Simulation summary

Compound & System & Method & Remark & Result \\
\hline
amorphous InGaZnO4 of low density (4.75 g/cm³) & O atom (bonded to 1 In and 3 Zn at 1.93 to 2.18 Å), defect-free, quenched sample 1 & r2SCAN & such values missed their lab check; a learned potential made the glass & ¹⁷O quadrupole coupling constant (C_Q) 2.05 MHz; asymmetry parameter of the nuclear quadrupole interaction 0.80 \\
amorphous In-Ga-O with In:Ga = 3:1 & O atom (bonded to 2 In and 1 Ga; 3.54 Å from the defect) at an O vacancy (charge +2; the missing O was bonded to 4 In; nearest metals In at 2.0 Å, In at 2.2 Å, In at 2.3 Å, In at 3.0 Å and Ga at 3.2 Å) & HSE06 on r2SCAN geometries & such values missed their lab check; a learned potential made the glass & ¹⁷O quadrupole coupling constant (C_Q) 5.18 MHz \\
amorphous InGaZnO_x (In/Ga/Zn molar ratio 1/1/2) & O atom (bonded to 2 In and 1 Ga at 1.82 to 2.09 Å), melt-quench model no. 5, without defects & LAK on r2SCAN geometries & such values missed their lab check; a learned potential made the glass & ¹⁷O quadrupole coupling constant (C_Q) 5.01 MHz \\
amorphous In-Ga-Zn oxide (In:Ga:Zn = 1:1:4) & O atom (bonded to 1 In and 2 Zn; 3.48 Å from the defect) at an O vacancy (charge 0; the missing O was bonded to 1 In, 1 Ga and 1 Zn; nearest metals Ga at 1.4 Å, In at 1.8 Å, Zn at 2.5 Å, In at 3.5 Å and In at 3.5 Å) & LAK on r2SCAN geometries & such values missed their lab check; a learned potential made the glass & ¹⁷O quadrupole coupling constant (C_Q) 3.55 MHz \\
amorphous In-Ga-Zn oxide (In:Ga:Zn = 2:3:1) & O atom (bonded to 1 In and 2 Ga; 2.95 Å from the defect) at interstitial H (charge -1; as a hydroxyl; nearest metals Zn at 2.5 Å, Ga at 2.6 Å, In at 2.8 Å, In at 2.9 Å and In at 3.0 Å) & r2SCAN & such values missed their lab check; a learned potential made the glass; metals trap two of the electrons, and in HSE06 such forms are almost never as stable as charge +1; includes a lasting rearrangement of the glass & ¹⁷O quadrupole coupling constant (C_Q) 4.83 MHz; asymmetry parameter of the nuclear quadrupole interaction 0.43 \\
amorphous InGaZnO_x (In/Ga/Zn molar ratio 2/1/3) & O atom (bonded to 2 In and 2 Zn; 3.06 Å from the defect) at interstitial H (charge -1; as a hydroxyl; nearest metals Zn at 2.4 Å, Zn at 2.5 Å, In at 2.6 Å, In at 2.6 Å and In at 2.7 Å) & HSE06 on r2SCAN geometries & such values missed their lab check; a learned potential made the glass; metals trap two of the electrons, and in HSE06 such forms are almost never as stable as charge +1; includes a lasting rearrangement of the glass & ¹⁷O quadrupole coupling constant (C_Q) -0.86 MHz \\
amorphous InGaZnO_x (In/Ga/Zn molar ratio 5/1/3) & O atom (bonded to 3 In; 3.67 Å from the defect) at interstitial H (charge -1; as H on metal; nearest metals Zn at 1.7 Å, In at 1.9 Å, In at 2.9 Å, Zn at 3.1 Å and In at 3.5 Å) & r2SCAN & such values missed their lab check; a learned potential made the glass; usually not the lowest form at this charge; includes a lasting rearrangement of the glass & ¹⁷O quadrupole coupling constant (C_Q) 4.51 MHz; asymmetry parameter of the nuclear quadrupole interaction 0.37 \\
amorphous In-Zn-O with In:Zn = 1:3 & O atom (bonded to 1 In and 3 Zn at 1.91 to 2.24 Å), melt-quench model no. 3, without defects & HSE06 on r2SCAN geometries & such values missed their lab check; a learned potential made the glass & ¹⁷O quadrupole coupling constant (C_Q) 2.26 MHz \\
amorphous In-Zn oxide (In:Zn = 2:1) & O atom (bonded to 3 In and 1 Zn at 1.96 to 2.41 Å), defect-free, quenched sample 1 & HSE06 on r2SCAN geometries & such values missed their lab check; a learned potential made the glass & ¹⁷O quadrupole coupling constant (C_Q) 3.41 MHz \\
amorphous In-Zn-O with In:Zn = 1:1 & O atom (bonded to 2 In and 2 Zn at 1.97 to 2.23 Å), melt-quench model no. 3, without defects & LAK on r2SCAN geometries & such values missed their lab check; a learned potential made the glass & ¹⁷O quadrupole coupling constant (C_Q) -1.71 MHz \\
amorphous InGaZnO_x (In/Ga/Zn molar ratio 2/2/1) & O atom (of a hydroxyl; neighbours Zn at 2.07 Å (which has 4 O), In at 2.22 Å (5 O), In at 2.32 Å (6 O); H at 0.969 Å; 0.97 Å from the defect) at interstitial H (charge -1; as a hydroxyl; nearest metals Zn at 2.4 Å, Zn at 2.5 Å, In at 2.8 Å, In at 2.9 Å and In at 2.9 Å) & HSE06 on r2SCAN geometries & such values missed their lab check; a learned potential made the glass; metals trap two of the electrons, and in HSE06 such forms are almost never as stable as charge +1; includes a lasting rearrangement of the glass & ¹⁷O quadrupole coupling constant (C_Q) -6.27 MHz; asymmetry parameter of the nuclear quadrupole interaction 0.13 \\
amorphous In-Ga oxide (In:Ga = 1:1) & O atom (bonded to 3 In and 1 Ga at 1.86 to 2.59 Å), defect-free, quenched sample 2 & r2SCAN & such values missed their lab check; a learned potential made the glass & ¹⁷O quadrupole coupling constant (C_Q) 3.19 MHz; asymmetry parameter of the nuclear quadrupole interaction 0.71 \\
amorphous InGaZnO_x (In/Ga/Zn molar ratio 2/1/1) & O atom (bonded to 2 In, 1 Ga and 1 Zn at 1.87 to 2.59 Å), melt-quench model no. 7, without defects & HSE06 on r2SCAN geometries & such values missed their lab check; a learned potential made the glass & ¹⁷O quadrupole coupling constant (C_Q) -2.97 MHz \\
amorphous InGaZnO_x (In/Ga/Zn molar ratio 1/2/1) & O atom (bonded to 1 In and 2 Ga; 3.52 Å from the defect) at an O vacancy (charge +2; the missing O was bonded to 1 Ga and 3 Zn; nearest metals Zn at 2.2 Å, Zn at 2.4 Å, Ga at 2.7 Å, Zn at 2.9 Å and In at 3.5 Å) & LAK on r2SCAN geometries & such values missed their lab check; a learned potential made the glass & ¹⁷O quadrupole coupling constant (C_Q) 4.58 MHz \\
amorphous In-Zn-O with In:Zn = 1:2 & O atom (bonded to 4 Zn; 3.03 Å from the defect) at an O vacancy (charge +2; the missing O was bonded to 1 In and 3 Zn; nearest metals In at 2.3 Å, Zn at 2.4 Å, Zn at 2.5 Å, Zn at 2.7 Å and Zn at 3.3 Å) & HSE06 on r2SCAN geometries & such values missed their lab check; a learned potential made the glass & ¹⁷O quadrupole coupling constant (C_Q) 2.52 MHz \\
amorphous In-Ga-Zn oxide (In:Ga:Zn = 1:3:2) & O atom (bonded to 2 In, 1 Ga and 1 Zn at 1.99 to 2.18 Å), defect-free, quenched sample 3 & r2SCAN with semicore states & such values missed their lab check; a learned potential made the glass & ¹⁷O quadrupole coupling constant (C_Q) -2.51 MHz \\
amorphous InGaZnO_x (In/Ga/Zn molar ratio 4/2/3) & O atom (bonded to 2 In and 2 Ga at 1.98 to 2.40 Å), melt-quench model no. 3, without defects & r2SCAN with semicore states & such values missed their lab check; a learned potential made the glass & ¹⁷O quadrupole coupling constant (C_Q) -2.52 MHz \\
amorphous InGaZnO_x (In/Ga/Zn molar ratio 3/1/2) & O atom (bonded to 3 In and 1 Zn; 2.95 Å from the defect) at an O vacancy holding one H (charge +1; as H on metal; the missing O was bonded to 4 In; nearest metals In at 2.1 Å, In at 2.3 Å, In at 2.3 Å, In at 2.5 Å and Ga at 3.5 Å) & r2SCAN & such values missed their lab check; a learned potential made the glass; the sign means little, as η is near 1 & ¹⁷O quadrupole coupling constant (C_Q) 2.80 MHz; asymmetry parameter of the nuclear quadrupole interaction 0.95 \\
amorphous In-Ga-Zn oxide (In:Ga:Zn = 2:1:2) & O atom (bonded to 2 Ga and 2 Zn; 2.77 Å from the defect) at an O vacancy (charge 0; the missing O was bonded to 1 In and 2 Ga; nearest metals Ga at 1.6 Å, Ga at 1.6 Å, In at 2.7 Å, Ga at 3.2 Å and Zn at 3.3 Å) & r2SCAN & such values missed their lab check; a learned potential made the glass & ¹⁷O quadrupole coupling constant (C_Q) -3.17 MHz; asymmetry parameter of the nuclear quadrupole interaction 0.84 \\
amorphous In-Zn-O with In:Zn = 5:1 & O atom (bonded to 4 In and 1 Zn; 2.87 Å from the defect) at interstitial H (charge -1; as H on metal; nearest metals In at 1.9 Å, In at 1.9 Å, Zn at 2.8 Å, Zn at 2.9 Å and In at 3.1 Å) & LAK on r2SCAN geometries & such values missed their lab check; a learned potential made the glass; usually not the lowest form at this charge; includes a lasting rearrangement of the glass & ¹⁷O quadrupole coupling constant (C_Q) 1.66 MHz \\
am-Ga2O3 & O atom (bonded to 3 Ga; 2.61 Å from the defect) at interstitial H (charge +1; as a hydroxyl; nearest metals Ga at 2.4 Å, Ga at 2.4 Å, Ga at 2.7 Å, Ga at 2.7 Å and Ga at 2.7 Å) & r2SCAN & such values missed their lab check; a learned potential made the glass & ¹⁷O quadrupole coupling constant (C_Q) 5.56 MHz; asymmetry parameter of the nuclear quadrupole interaction 0.17 \\
amorphous In-Zn-O with In:Zn = 1:5 & O atom (bonded to 2 In and 3 Zn at 1.99 to 2.60 Å), melt-quench model no. 1, without defects & r2SCAN with semicore states & such values missed their lab check; a learned potential made the glass; the sign means little, as η is near 1 & ¹⁷O quadrupole coupling constant (C_Q) -2.85 MHz \\